intermetallic TaRh₂Al(100) [I4/mmm] (6.1 Å thick film) was studied in mBEEF, where its surface energy γ equals 2.49 J m-2.

An iridium dopant on a silicon site in zirconium nickel silicide ZrNi₂Si₂ [I4/mmm] (1 out of 10) was studied in vdW-DF-C09 (remark: doubtful: it includes the strain energy of another functional's geometry), where its substitution energy E_sub equals 2.01 eV.

Within MS-PBEl, ordered Sn₀.₅Ge₀.₂₅Si₀.₂₅O₂ [Imm2] is found to have an average electron effective mass of 0.26 m_0.

Within DFT-PBEsol, the (001) surface of ZrTiN [C2/m] (14.8 Å film) is found to have a workfunction of 3.67 eV.

The (010) surface of TaNbO5 [P21/m] (3.8 Å film) was studied in HSE06@PBE, where its calculated bandgap equals 4.70 eV.

Within SG4, the (11-20) surface of CaPtAs [P-6m2] (6.3 Å film) (remark: doubtful: it includes the strain energy of another functional's geometry) is found to have a surface energy γ of 1.12 J m-2.

A neutral sulfur vacancy defect (site 4 of 4) in ordered Cd₀.₁₂₅Zn₀.₈₇₅S₀.₇₅Te₀.₂₅ [Cm] (32-atom supercell, referenced to the pure elements) was studied in DFT-r2SCAN, where its E_form equals 4.10 eV.

An atomically thin sheet of ordered PtSe₁.₅Te₀.₅ [Pm] (1L nanosheet) was studied in HSE06+D3(BJ) (remark: doubtful: this k-mesh is coarse for a metal), where its IP equals 5.37 eV.

A manganese dopant on a cobalt site in CoTlB₂O₆ [R-3] (1 out of 4) was studied in DFT-r2SCAN (remark: doubtful: the cells may be in different spin or electronic states, so their differences needn't come from the stated change), where its substitution energy E_sub equals -1.45 eV.

Within DFT-HSE06, intermetallic Fe₃RuCo₂Ni₂ [Fmm2] is found to have a DOS within ~0.4 eV of EF of 0.399 states/eV per atom, an electron spin polarization in an energy window around EF of -42.72 % and a largest local spin magnetic moment μ_spin of 3.234 Bohr magnetons.

A manganese dopant on an iron site in scandium cobalt iron silicide ScCoFeSi₂ [I-4m2] (1 out of 5) was studied in DFT-r2SCAN, where its substitution energy E_sub equals -0.13 eV.

Within rVV10, intermetallic U₄ReOsAl₆(10-10) [P-3m1] (9.0 Å thick film) is found to have a workfunction of 3.87 eV.

Sc₄ZnC₂Bi(11-20) [P-6m2] (8.4 Å thick film) was studied in DFT-PBEsol, where its calculated bandgap equals 0.00 eV.

intermetallic In₃Au [Fm-3m] was studied in PBEsol+SOC, where its DOS within ~0.4 eV of EF equals 0.423 states/eV per atom.

A phosphorus dopant on a sulfur site (next to 3 Bi) in Bi₃SbS₃Te₃ [Cm] (1 out of 9) was studied in r²SCAN+D3(BJ) (remark: doubtful: the moment doesn't fit the electron count, so bands are partly filled on this k-mesh), where its calculated maximum bandgap in the neighbourhood of the Fermi energy equals 0.473 eV and its calculated occupied-unoccupied gap equals 0.000 eV.

Within DFT-PBEsol, a chlorine dopant on an oxygen site in La₅B₂N₄O₂ [P-1] (1 out of 4) is found to have a DOS within ~0.4 eV of EF of 0.266 states/eV per atom.

Within DFT-HSE06, the (110) face of copper bismuth oxide CuBi₃O₆ [P2/m] (6.3 Å thick film) is found to have a surface energy γ of 0.25 J m-2.

Within EV93, a neutral sodium vacancy defect in rubidium potassium sodium antimonide RbKNaSb [F-43m] (calculated in a cell of 32 atoms) is found to have a M_tot per cell of 0.989 Bohr magnetons and a largest local spin magnetic moment μ_spin of 0.064 Bohr magnetons.

Within DFT-r2SCAN, ordered Ba₀.₅Ca₀.₅(001) [P4/nmm] (9.0 Å thick film) is found to have a calculated bandgap of 0.00 eV.

Within DFT-r2SCAN, BaNiPdP4 [I-4m2] is found to have a calculated bandgap of 0.00 eV.

Within DFT-r2SCAN, Fe substituting for Ta in Ta2SnO6 [C2/c] (1 in 8) is found to have a lattice parameter a of 17.06 Å, a length of lattice vector b of 4.835 Å, a c-axis lattice parameter of 5.512 Å, an average distance from the dopant site to its 6 nearest neighbors of 1.917 Å and a relative change in volume per atom of -2.696 %.

Within DFT-PBEsol, a palladium dopant on a platinum site (site 3 of 4) in intermetallic Fe₂Pt₉Au [P4/mmm] (1 out of 36) is found to have a substitution energy E_sub of 0.09 eV.

A neutral aluminum vacancy defect (site 5 of 7) in intermetallic Ti₅Al₁₁ [P4mm] (calculated in a cell of 32 atoms) was studied in optB86b-vdW, where its DOS within ~0.4 eV of EF equals 0.522 states/eV per atom.

Within DFT-HSE06, a neutral Al-on-Ru antisite in RuPtAl2 [P4/mmm] (32-atom cell) is found to have a DOS within ~0.4 eV of EF of 0.146 states/eV per atom.

Within r²SCAN+SOC, the (11-20) face of sodium lithium zinc telluride NaLiZnTe₂ [P3m1] (11.0 Å thick film) is found to have an IP of 4.96 eV.

Within r²SCAN+D3(BJ), the (010) surface of AgCdGaTe3 [Cm] (8.9 Å film) is found to have a calculated Eg^dir of 1.674 eV.

A silver dopant on a copper site in stannite CdCu₂GeSe₄ (1 out of 8) was studied in DFT-HSE06, where its substitution energy E_sub equals 0.35 eV.

Within DFT-r2SCAN, a neutral indium vacancy defect (next to 4 P) in ordered InP₀.₇₅As₀.₂₅ [Pmm2] (calculated in a cell of 32 atoms) (remark: doubtful: the moment doesn't fit the electron count, so bands are partly filled on this k-mesh) is found to have a M_tot per cell of 1.889 Bohr magnetons and a largest local spin magnetic moment μ_spin of 0.432 Bohr magnetons.

intermetallic EuTl₃ [Pm-3m] was studied in DFT (LDA), where its calculated bandgap equals 0.00 eV.

intermetallic ScIrCoGa(110) [F-43m] (6.4 Å thick film) was studied in BEEF-vdW, where its workfunction equals 4.23 eV.

Within DFT-r2SCAN, Rb₂TeO₂F₄(110) [C2/m] (15.6 Å thick film) is found to have an IP of 5.95 eV.

GeSiCSn(010) [Pmm2] (5.6 Å thick film) was studied in DFT-HSE06 (remark: doubtful: it includes the strain energy of another functional's geometry), where its surface energy γ equals 1.27 J m-2.